{"formula": "Hf6ON", "sg": "P-31c, trigonal", "xc": "r2SCAN", "mean interband ε2 from 800 to 2500 nm": 32}
{"formula": "ThZn4Ga3", "sg": "P4/mmm, tetragonal", "xc": "r2SCAN", "mean interband ε2 from 800 to 2500 nm": 36}
{"formula": "BaZrAs2", "sg": "R-3m, rhombohedral", "xc": "r2SCAN+rVV10", "mean interband ε2 from 800 to 2500 nm": 13}
{"formula": "Zr2NiCu3Al2", "sg": "P3m1, trigonal", "xc": "r2SCAN", "mean interband ε2 from 800 to 2500 nm": 27}
{"formula": "Sr4AsP2", "sg": "I-42d, tetragonal", "xc": "r2SCAN+rVV10", "mean interband ε2 from 800 to 2500 nm": 6.8}
{"formula": "La3Rh9B2As", "sg": "P-3m1", "xc": "r2SCAN", "mean interband ε2 from 800 to 2500 nm": 21}
{"formula": "Sc3Ni4Ge2Si2", "sg": "Immm", "xc": "r2SCAN", "mean interband ε2 from 800 to 2500 nm": 21}
{"formula": "Ba2Pd6ZnSn", "sg": "C2/m", "xc": "r2SCAN", "mean interband ε2 from 800 to 2500 nm": 23}
{"formula": "La3YS4", "sg": "Cmmm, orthorhombic", "xc": "r2SCAN", "mean interband ε2 from 800 to 2500 nm": 5.0}
{"formula": "Ca2Zn4AlSi3", "sg": "P-4m2", "xc": "r2SCAN", "mean interband ε2 from 800 to 2500 nm": 14}
{"formula": "La4Bi2N2S", "sg": "C2/m, monoclinic", "xc": "r2SCAN+rVV10", "mean interband ε2 from 800 to 2500 nm": 3.3}
{"formula": "La4RuRh2", "sg": "C2/m, monoclinic", "xc": "r2SCAN", "mean interband ε2 from 800 to 2500 nm": 30}
{"formula": "ScNb5C5", "sg": "C2/m, monoclinic", "xc": "r2SCAN", "mean interband ε2 from 800 to 2500 nm": 31}
{"formula": "Sc2Rh5GeSi2", "sg": "P4/mbm, tetragonal", "xc": "r2SCAN", "mean interband ε2 from 800 to 2500 nm": 24}
{"formula": "Sc2Zr2Ir3", "sg": "R-3m, rhombohedral", "xc": "r2SCAN", "mean interband ε2 from 800 to 2500 nm": 13}
{"formula": "Ca2PtGe3", "sg": "Cm, monoclinic", "xc": "r2SCAN", "mean interband ε2 from 800 to 2500 nm": 28}
{"formula": "Rh3Ir7", "sg": "C2/m, monoclinic", "xc": "r2SCAN", "mean interband ε2 from 800 to 2500 nm": 59}
{"formula": "HfPd6Au5", "sg": "Cmmm, orthorhombic", "xc": "r2SCAN", "mean interband ε2 from 800 to 2500 nm": 33}
{"formula": "Nb5S4", "sg": "I4/m, tetragonal", "xc": "r2SCAN", "mean interband ε2 from 800 to 2500 nm": 36}
{"formula": "SrFeSn3", "sg": "I4mm, tetragonal", "xc": "r2SCAN", "mean interband ε2 from 800 to 2500 nm": 33}
{"formula": "La3Ni2RhSn3", "sg": "P-62m, hexagonal", "xc": "r2SCAN", "mean interband ε2 from 800 to 2500 nm": 22}
{"formula": "Ta4Ni9Cu3", "sg": "Pmm2, orthorhombic", "xc": "r2SCAN", "mean interband ε2 from 800 to 2500 nm": 29}
{"formula": "La2RhSi", "sg": "P21/m, monoclinic", "xc": "r2SCAN", "mean interband ε2 from 800 to 2500 nm": 28}
{"formula": "PrRuSi2", "sg": "P21/m, monoclinic", "xc": "r2SCAN", "mean interband ε2 from 800 to 2500 nm": 22}